Simulation summary

6R-PbI<sub>2</sub> by HSE06 hybrid DFT -> calculated lowest direct bandgap 2.797 eV; vs observed: PbI2 (P-3m1): band gap 2.6 eV (300 K)
LiBa5V4O15 in P1 by PBE+U -> formation enthalpy -2.9 eV atom⁻¹